We ran DFT (PBE) on monoclinic Ge3 Sn4 (C2/m) (-1.2% biaxial strain in the (010) plane) and found that its maximum first-shell bond length around tin is 3.763 Å and its εzz (z normal to the (010) plane) is 1.627 %.
When orthorhombic Ba1 Cu2 Se4 Sn1 (Ama2) is calculated with DFT (PBE), the maximum first-shell bond length around tin is 2.614 Å.
When monoclinic Ge3 Se4 Sn1 (Pm) (+1.5% biaxial strain in the (001) plane) is calculated with rev-vdW-DF2, the maximum first-shell bond length around tin is 2.799 Å and the εzz (z normal to the (001) plane) is -0.655 %.
When Sr2HfSnO6 (C2/m) (at 3 GPa) is calculated with DFT (PBE), the maximum first-shell bond length around tin is 2.077 Å and the ΔV/V is -1.905 %.
We ran r2SCAN+D3(BJ) on orthorhombic O3 Sn2 Zn1 (Cmm2) (at 6 GPa) and found that its maximum first-shell bond length around tin is 2.180 Å and its ΔV/V is -12.87 %.
When GeSiCSn (Pmm2) is calculated with DFT (PBEsol), the maximum first-shell bond length around tin is 2.258 Å.
When CuSn4 (Ccce) (-1% uniaxial strain along [010]) is calculated with DFT (PBEsol), the maximum first-shell bond length around tin is 3.293 Å.
When monoclinic Ge2 S1 Sn2 Te3 (Cm) (-2% biaxial strain in the (010) plane) is calculated with DFT (PBE), the maximum first-shell bond length around tin is 3.305 Å and the εzz (z normal to the (010) plane) is 1.027 %.
When monoclinic Co3 Ni3 S3 Sn4 Te1 (Cm) (-2.4% uniaxial strain along [010]) is calculated with DFT (PBEsol), the maximum first-shell bond length around tin is 3.308 Å and the average transverse strain is 0.703 %.
We ran DFT (PBEsol) on monoclinic Al8 C3 Sn3 (C2/m) (at 7.5 GPa) and found that its maximum first-shell bond length around tin is 3.184 Å and its ΔV/V is -7.892 %.
When orthorhombic O8 Sn1 Ti2 Zr1 (Pmm2) is calculated with DFT (PBEsol), the maximum first-shell bond length around tin is 2.010 Å.
When α-BaSnP₂O₈ (+1.6% uniaxial strain along [001]) is calculated with DFT (PBEsol), the maximum first-shell bond length around tin is 2.065 Å and the average transverse strain is -0.300 %.
When WSnO4 (Pnna) is calculated with DFT (r2SCAN), the maximum first-shell bond length around tin is 2.371 Å.
When Ag3Cu3Sn2 (Pm) (+2% uniaxial strain along [001]) is calculated with DFT (r2SCAN), the maximum first-shell bond length around tin is 3.175 Å and the average transverse strain is -0.767 %.
We ran DFT (PBEsol) on orthorhombic Si1 Sn1 (Imm2) (+2.4% biaxial strain in the (001) plane) and found that its maximum first-shell bond length around tin is 2.775 Å and its εzz (z normal to the (001) plane) is -2.195 %.
We ran DFT (PBE) on Sn3Ge4Si3 (Cm) (-0.8% biaxial strain in the (100) plane) and found that its maximum first-shell bond length around tin is 2.670 Å and its εzz (z normal to the (100) plane) is 0.397 %.
When monoclinic Ge1 O8 Si2 Sn1 (P2/m) (+1% uniaxial strain along [010]) is calculated with DFT (PBE), the maximum first-shell bond length around tin is 2.102 Å and the average transverse strain is -0.319 %.
When PtCu3Sn4 (P2/m) (-1% biaxial strain in the (010) plane) is calculated with DFT (PBE), the maximum first-shell bond length around tin is 2.777 Å and the εzz (z normal to the (010) plane) is 1.223 %.
When orthorhombic Si1 Sn2 (Imma) (+1% uniaxial strain along [010]) is calculated with DFT (r2SCAN), the maximum first-shell bond length around tin is 2.788 Å and the average transverse strain is -0.235 %.
When monoclinic S8 Sn2 Ti1 Zr1 (C2/m) (-3.6% biaxial strain in the (001) plane) is calculated with DFT (r2SCAN), the maximum first-shell bond length around tin is 2.584 Å and the εzz (z normal to the (001) plane) is 1.599 %.
We ran DFT (PBE) on TiSnS4 (Imma) (-4.5% biaxial strain in the (001) plane) and found that its maximum first-shell bond length around tin is 2.666 Å and its εzz (z normal to the (001) plane) is 3.913 %.
We ran DFT (PBEsol) on monoclinic Ge1 O8 Sn3 (C2/m) (+3% biaxial strain in the (010) plane) and found that its maximum first-shell bond length around tin is 2.149 Å and its εzz (z normal to the (010) plane) is -1.819 %.
We ran DFT (PBEsol) on SnWO5 (Pm) (-0.75% biaxial strain in the (001) plane) and found that its maximum first-shell bond length around tin is 2.174 Å and its εzz (z normal to the (001) plane) is 0.189 %.
We ran DFT (PBE) on orthorhombic O6 Si2 Sn1 (C222) (at 10 GPa) and found that its maximum first-shell bond length around tin is 1.935 Å and its ΔV/V is -15.93 %.